First-principles data

r²SCAN predicts that Cu5In (space group P4/mmm, no. 123) has a formation energy from the elements of 0.05 eV/atom.

r²SCAN gives SrGa4 (space group I4/mmm, no. 139) a formation energy from the elements of -0.48 eV/atom.